Calculations on the gas-phase dissociative electron attachment e⁻ + YH(tBu)2 → Y(tBu)2⁻ (rearranged) + H with PBE0-D3(BJ)//ωB97X-D3(BJ) (remark: not checked against measurements) yield a 0 K thermochemical threshold energy of 2.20 eV. Calculations on the gas-phase dissociative ionization e⁻ + ScCl2(NMe2) → ScCl(NMe2)⁺ + Cl + 2 e⁻ with r2SCAN-D4//ωB97X-D3(BJ) (remark: not checked against measurements) yield a 0 K thermochemical threshold energy of 11.32 eV. With ωB97M-V//ωB97X-D3(BJ), we obtain for the gas-phase dissociative ionization e⁻ + As(NEt2)2(OH) → As(NEt2)(OH) + NEt2⁺ (rearranged) + 2 e⁻ (remark: not checked against measurements) a 0 K thermochemical threshold energy of 7.61 eV. Calculations on the gas-phase dissociative electron attachment e⁻ + Ru(OMe)3 → Ru(OMe)2 + OCH3⁻ with CCSD(T)//ωB97X-D3(BJ) (remark: not checked against measurements) yield a 0 K thermochemical threshold energy of 1.36 eV. Calculations on the gas-phase ion-pair formation e⁻ + Si(NMe2)(OH) → Si(OH)⁻ + NMe2⁺ (rearranged) + e⁻ with B2GP-PLYP-D3(BJ)//ωB97X-D3(BJ) (remark: not checked against measurements) yield a 0 K thermochemical threshold energy of 9.40 eV. With PBE0-D3(BJ)//ωB97X-D3(BJ), we obtain for the gas-phase dissociative ionization e⁻ + S(OH)(OtBu) → S(OtBu) + OH⁺ + 2 e⁻ (remark: not checked against measurements) a 0 K thermochemical threshold energy of 15.96 eV. With PBE0-D3(BJ)//ωB97X-D3(BJ), we obtain for the process MgH(NiPr2)(g) + e⁻ → Mg(NiPr2)⁺(g, rearranged) + H(g) + 2e⁻ (remark: not checked against measurements) a 0 K thermochemical threshold energy of 9.34 eV. Calculations on the gas-phase dissociative ionization e⁻ + Cr(CO)4(PMe3) → Cr(CO)3(PMe3)⁺ + CO + 2 e⁻ with r2SCAN-D4//ωB97X-D3(BJ) (remark: not checked against measurements; a ground state's spin is unsure) yield a 0 K thermochemical threshold energy of 8.61 eV. With CCSD(T)//ωB97X-D3(BJ), we obtain for the gas-phase dissociative ionization e⁻ + SbCl3(OMe2) → SbCl2(OMe2)⁺ + Cl + 2 e⁻ (remark: not checked against measurements) a 0 K thermochemical threshold energy of 10.05 eV. Calculations on the gas-phase dissociative electron attachment e⁻ + TeCl(OSiMe3) → TeCl + OSiMe3⁻ with PBE0-D3(BJ)//ωB97X-D3(BJ) (remark: not checked against measurements) yield a 0 K thermochemical threshold energy of 0.00 eV. With PBE0-D3(BJ)//ωB97X-D3(BJ), we obtain for the gas-phase dissociative ionization e⁻ + La(SiMe3)Cl2 → La(SiMe3)Cl⁺ (rearranged) + Cl + 2 e⁻ (remark: not checked against measurements) a 0 K thermochemical threshold energy of 10.53 eV. Calculations on the gas-phase ion-pair formation e⁻ + Y(NH2)(NEtMe)2 → Y(NEtMe)2⁺ (rearranged) + NH2⁻ + e⁻ with B2GP-PLYP-D3(BJ)//ωB97X-D3(BJ) (remark: not checked against measurements) yield a 0 K thermochemical threshold energy of 8.31 eV. With B2GP-PLYP-D3(BJ)//ωB97X-D3(BJ), we obtain for the gas-phase ion-pair formation e⁻ + Se(OH)(OtBu) → Se(OH)⁻ + OtBu⁺ (rearranged) + e⁻ (remark: not checked against measurements) a 0 K thermochemical threshold energy of 6.65 eV. Calculations on the gas-phase dissociative electron attachment e⁻ + WOCl4(thf) → WOCl3(thf)⁻ + Cl (thf: tetrahydrofuran) with r2SCAN-D4//ωB97X-D3(BJ) (remark: not checked against measurements; a ground state's spin is unsure) yield a 0 K thermochemical threshold energy of 1.59 eV. Calculations on the gas-phase dissociative ionization e⁻ + SbCl2(NEt2) → SbCl(NEt2) + Cl⁺ + 2 e⁻ with r2SCAN-D4//ωB97X-D3(BJ) (remark: not checked against measurements) yield a 0 K thermochemical threshold energy of 16.52 eV. Calculations on the gas-phase dissociative electron attachment e⁻ + Hf(SiCl3)(NMe2)3 → Hf(NMe2)3 + SiCl3⁻ with B2GP-PLYP-D3(BJ)//ωB97X-D3(BJ) (remark: not checked against measurements) yield a 0 K thermochemical threshold energy of 0.85 eV. Calculations on the gas-phase dissociative ionization e⁻ + CrCp(CO)2(NO) → Cr(CO)2(NO) + Cp⁺ + 2 e⁻ with B2GP-PLYP-D3(BJ)//ωB97X-D3(BJ) (remark: not checked against measurements; the double hybrid and the other functionals disagree) yield a 0 K thermochemical threshold energy of 14.87 eV. With CCSD(T)//ωB97X-D3(BJ), we obtain for the CF3CF2CHOH⁺ + H + 2e⁻ channel in electron ionization of gaseous C2F5CH2OH (parent molecule: 2,2,3,3,3-pentafluoro-1-propanol) a 0 K thermochemical threshold energy of 12.21 eV. Calculations on the gas-phase dissociative ionization e⁻ + HiPr-fmd → CH3CHNHCHNCH(CH3)2 + CH3⁺ + 2 e⁻ (parent molecule: N,N'-diisopropylformamidine) with CCSD(T)//ωB97X-D3(BJ) yield a 0 K thermochemical threshold energy of 13.31 eV. Calculations on the gas-phase dissociative electron attachment e⁻ + SiEt3Cl → SiEt2Cl + C2H5⁻ with CCSD(T)//ωB97X-D3(BJ) (remark: not checked against measurements) yield a 0 K thermochemical threshold energy of 4.04 eV. With r2SCAN-D4//ωB97X-D3(BJ), we obtain for the gas-phase ion-pair formation e⁻ + HfI(NMe2)2 → HfI(NMe2)⁻ + NMe2⁺ (rearranged) + e⁻ (remark: not checked against measurements) a 0 K thermochemical threshold energy of 9.25 eV. With B2GP-PLYP-D3(BJ)//ωB97X-D3(BJ), we obtain for the gas-phase dissociative ionization e⁻ + TaO(OH)(OtBu)2 → Ta(OH)(OtBu)2 + O⁺ + 2 e⁻ (remark: not checked against measurements) a 0 K thermochemical threshold energy of 21.72 eV. With B2GP-PLYP-D3(BJ)//ωB97X-D3(BJ), we obtain for the gas-phase dissociative ionization e⁻ + Co(CO)(NO)(PMe3) → Co(CO)(PMe3)⁺ + NO + 2 e⁻ (remark: not checked against measurements) a 0 K thermochemical threshold energy of 7.20 eV. With PBE0-D3(BJ)//ωB97X-D3(BJ), we obtain for the gas-phase dissociative electron attachment e⁻ + PtCl2(PMe3) → PtCl(PMe3)⁻ + Cl (remark: not checked against measurements) a 0 K thermochemical threshold energy of 1.25 eV.